According to CCSD(T)//ωB97X-D3(BJ), O⁺ fragment ion production via e⁻ + SnOI2 → SnI2 + O⁺ + 2e⁻ in the gas phase (remark: not checked against measurements) has a thermochemical threshold energy at 0 K of 16.18 eV.